Simulation summary

| Formula | Space group | Case | Method | Remark | Result |
|---|---|---|---|---|---|
| Cd<sub>2</sub>AsI | P3m1 | - | DFT (LDA) | - | D(E) averaged from about 0.2 eV below to about 0.2 eV above E<sub>F</sub> 0.163 states/eV per atom; mean Fermi velocity ⟨v<sub>F</sub>⟩ 4.558 10⁵ m/s |
| ordered Ta<sub>0.5</sub>Nb<sub>0.5</sub>N | C2/m | biaxially strained by +1.5% in the (001) plane | DFT-PBE | - | D(E) averaged from about 0.2 eV below to about 0.2 eV above E<sub>F</sub> 0.193 states/eV per atom; strain energy E<sub>s</sub> 9.529 meV atom⁻¹; direction-averaged in-plane stress σ<sub>ip</sub> (positive for tension) 9.145 GPa |
| Cd2AsF | R3m | at 2 GPa | r²SCAN+D4 | doubtful | D(E) averaged from about 0.2 eV below to about 0.2 eV above E<sub>F</sub> 0.009 states/eV per atom |
| ordered W<sub>0.4</sub>Mo<sub>0.6</sub> | C2/m | +1.5% uniaxial deformation along [100] | DFT-r2SCAN | - | D(E) averaged from about 0.2 eV below to about 0.2 eV above E<sub>F</sub> 0.506 states/eV per atom; strain energy E<sub>s</sub> 4.066 meV atom⁻¹; uniaxial stress σ (positive in tension) 5.695 GPa |
| ZrZn<sub>3</sub> | Pm-3m | - | DFT-r2SCAN | - | D(E) averaged from about 0.2 eV below to about 0.2 eV above E<sub>F</sub> 0.615 states/eV per atom; mean Fermi velocity ⟨v<sub>F</sub>⟩ 4.635 10⁵ m/s; shear modulus (VRH average) 49.05 GPa; isotropic Young's modulus in the Voigt–Reuss–Hill (VRH) scheme 127.5 GPa; C11 138.5 GPa; C12 89.99 GPa |
| Zr4VC5 | R-3m | +1.5% biaxial strain in the (0001) plane, other dimensions held | DFT-PBEsol | - | D(E) averaged from about 0.2 eV below to about 0.2 eV above E<sub>F</sub> 0.325 states/eV per atom; strain energy E<sub>s</sub> 9.525 meV atom⁻¹; direction-averaged in-plane stress σ<sub>ip</sub> (positive for tension) 8.401 GPa |
| monoclinic HfTaMoSi6 | P2 | - | AM05 | - | D(E) averaged from about 0.2 eV below to about 0.2 eV above E<sub>F</sub> 0.281 states/eV per atom |
| HfReS<sub>2</sub>Te<sub>2</sub> | P3m1 | same cell size and shape as MoReS<sub>2</sub>Te<sub>2</sub> | DFT (LDA) | - | D(E) averaged from about 0.2 eV below to about 0.2 eV above E<sub>F</sub> 0.767 states/eV per atom |
| TiMo | P4/mmm | same cell size and shape as TiAl | DFT-PBEsol | - | D(E) averaged from about 0.2 eV below to about 0.2 eV above E<sub>F</sub> 1.529 states/eV per atom; mean Fermi velocity ⟨v<sub>F</sub>⟩ 3.819 10⁵ m/s |
| TaVN2 | Imm2 | -3% uniaxial strain along [010] | DFT-PBEsol | doubtful | D(E) averaged from about 0.2 eV below to about 0.2 eV above E<sub>F</sub> 0.123 states/eV per atom |
| NbTi<sub>2</sub>Al<sub>6</sub> | C222 | - | DFT-PBEsol | - | D(E) averaged from about 0.2 eV below to about 0.2 eV above E<sub>F</sub> 1.062 states/eV per atom |
| Na4TaO4 | I4/m | - | revPBE | doubtful | D(E) averaged from about 0.2 eV below to about 0.2 eV above E<sub>F</sub> 0.053 states/eV per atom |
| tantalum phosphide (TaP) | P-6m2 | (11-20) plane strained biaxially by -2.25%, remaining dimensions unchanged | DFT-r2SCAN | - | D(E) averaged from about 0.2 eV below to about 0.2 eV above E<sub>F</sub> 0.140 states/eV per atom; strain energy E<sub>s</sub> 28.77 meV atom⁻¹; direction-averaged in-plane stress σ<sub>ip</sub> (positive for tension) -13.48 GPa |
| AlCu | P-6m2 | +1% uniaxial deformation along [1-100] | DFT-r2SCAN | - | D(E) averaged from about 0.2 eV below to about 0.2 eV above E<sub>F</sub> 0.222 states/eV per atom; mean Fermi velocity ⟨v<sub>F</sub>⟩ 8.634 10⁵ m/s |
| Ni<sub>3</sub>Ag<sub>3</sub>Sn<sub>2</sub> | R3m | under 20 GPa pressure | DFT-PBEsol | - | D(E) averaged from about 0.2 eV below to about 0.2 eV above E<sub>F</sub> 0.423 states/eV per atom |
| Ti<sub>6</sub>BSnSi | P-6 | - | DFT-r2SCAN | - | D(E) averaged from about 0.2 eV below to about 0.2 eV above E<sub>F</sub> 0.544 states/eV per atom |
| BePtSe3 | Cmcm | at 4 GPa | r²SCAN+rVV10 | - | D(E) averaged from about 0.2 eV below to about 0.2 eV above E<sub>F</sub> 0.184 states/eV per atom |
| SiGa | I-4m2 | - | DFT-PBE | - | D(E) averaged from about 0.2 eV below to about 0.2 eV above E<sub>F</sub> 0.425 states/eV per atom; mean Fermi velocity ⟨v<sub>F</sub>⟩ 11.59 10⁵ m/s |
| Ag2CuSn | Pmm2 | +3% biaxial strain in the (010) plane | PBE+D3(BJ) | - | D(E) averaged from about 0.2 eV below to about 0.2 eV above E<sub>F</sub> 0.295 states/eV per atom |
| HfVSiGe | Pmm2 | under 10 GPa pressure | DFT-r2SCAN | - | D(E) averaged from about 0.2 eV below to about 0.2 eV above E<sub>F</sub> 0.423 states/eV per atom |
| MoCu | P4/mmm | - | DFT-r2SCAN | - | D(E) averaged from about 0.2 eV below to about 0.2 eV above E<sub>F</sub> 0.667 states/eV per atom; mean Fermi velocity ⟨v<sub>F</sub>⟩ 5.864 10⁵ m/s |
| Ta<sub>2</sub>NbW<sub>3</sub> | Cmmm | biaxially strained by +2% in the (001) plane | DFT-PBEsol | - | D(E) averaged from about 0.2 eV below to about 0.2 eV above E<sub>F</sub> 0.699 states/eV per atom; strain energy E<sub>s</sub> 14.03 meV atom⁻¹; direction-averaged in-plane stress σ<sub>ip</sub> (positive for tension) 6.741 GPa |
| MnFe<sub>4</sub>Pt<sub>2</sub>Ni<sub>3</sub> | Pm | - | DFT-PBE | - | D(E) averaged from about 0.2 eV below to about 0.2 eV above E<sub>F</sub> 0.702 states/eV per atom; spin polarization near E<sub>F</sub> -41.82 %; highest spin moment of any atom 3.352 μ_B |
| SrAl<sub>2</sub>Si<sub>2</sub> | P-3m1 | under 3 GPa pressure | LAK | - | D(E) averaged from about 0.2 eV below to about 0.2 eV above E<sub>F</sub> 0.047 states/eV per atom |